{"formula": "Ba3BiFe2O8", "sg": "P-3m1", "xc": "r2SCAN+U", "formation energy relative to the convex hull [meV per atom]": 74, "ρ [g cm⁻³]": 6.11, "SOC-corrected formation energy [eV/atom]": -2.158}
{"formula": "La2Pd4Si3P", "sg": "P4mm", "xc": "DFT-r2SCAN", "interband part of Im ε(ω) at a photon energy of 0.5 eV": 39, "interband part of Im ε(ω) at a photon energy of 0.75 eV": 34, "interband part of Im ε(ω) at a photon energy of 1 eV": 23, "interband part of Im ε(ω) at a photon energy of 1.25 eV": 16, "interband part of Im ε(ω) at a photon energy of 1.5 eV": 12, "interband part of Im ε(ω) at a photon energy of 2 eV": 11}
{"formula": "Rb2TmYTe4 (rubidium thulium yttrium telluride)", "sg": "P2/m", "xc": "DFT-HSE06", "remark": "4f levels left out", "calculated E_g^dir [eV]": 2.00}
{"formula": "K4CePa3N8 (potassium cerium protactinium nitride)", "sg": "R-3m", "xc": "DFT-r2SCAN", "nearest-neighbour Pa–N distance [Å]": 2.29, "nearest-neighbour Ce–N distance [Å]": 2.39, "nearest-neighbour K–N distance [Å]": 2.94}
{"formula": "Ta2C (tantalum carbide)", "sg": "P-31m", "xc": "DFT-r2SCAN", "Ta 5d electron count per atom (filled states)": 3.9, "Ta 5d-band center vs. E_F (occupied states) [eV]": -2.82, "C 2p electron count per atom (filled states)": 3.3, "C 2p-band center vs. E_F (occupied states) [eV]": -4.54}
{"formula": "Ni5Si3 (nickel silicide)", "sg": "C2/c", "xc": "DFT-r2SCAN", "ρ × λ (worst axis) [×10⁻¹⁶ Ω m²]": 14.7}
{"formula": "Tl3DyTm2Se6", "sg": "C2/m", "xc": "r2SCAN+rVV10", "mean atomic volume [A^3/atom]": 27.9}
{"formula": "TaCoRu2", "sg": "P4/mmm", "xc": "DFT-r2SCAN", "ρ × λ (worst axis) [×10⁻¹⁶ Ω m²]": 8.71}
{"formula": "CaLaN", "sg": "P3m1", "xc": "r2SCAN+rVV10", "reflectivity (450 nm) [%]": 16, "reflectivity (550 nm) [%]": 25, "reflectivity (633 nm) [%]": 36, "reflectivity (650 nm) [%]": 38}
{"formula": "Y3Ag5Al6 intermetallic", "sg": "Immm", "xc": "DFT-r2SCAN", "Y 4d electron count per atom (filled states)": 2.2, "Y 4d-band center vs. E_F (occupied states) [eV]": -2.14, "Ag 4d electron count per atom (filled states)": 9.7, "Ag 4d-band center vs. E_F (occupied states) [eV]": -5.69, "Al 3p electron count per atom (filled states)": 2.5, "Al 3p-band center vs. E_F (occupied states) [eV]": -3.11}
{"formula": "ScZrB4 (scandium zirconium boride)", "sg": "Immm", "xc": "DFT-r2SCAN", "electronic density of states at the Fermi level N(E_F) [per eV per atom]": 0.19}
{"formula": "VNi14Ge", "sg": "P4/mmm", "xc": "DFT-r2SCAN", "mean atomic volume [A^3/atom]": 10.8}